First-principles data

With MS-PBEl, we obtain for CaAlSb in I4/mmm a density of states within about 0.2 eV of the Fermi level of 0.447 states/eV per atom.
With r2SCAN+SOC, we obtain for WInAl$_{2}$ in I4/mmm a density of states within about 0.2 eV of the Fermi level of 0.772 states/eV per atom and a mean Fermi velocity of 2.521 10⁵ m/s.
Calculations on MoPt2-type VNi$_{2}$ ((001) plane strained biaxially by -1.6%) with optB88-vdW yield a density of states within about 0.2 eV of the Fermi level of 0.830 states/eV per atom and a mean Fermi velocity of 3.605 10⁵ m/s.
Calculations on ZrNi$_{5}$As in P4/mmm with HSE06 hybrid DFT yield a density of states within about 0.2 eV of the Fermi level of 0.340 states/eV per atom.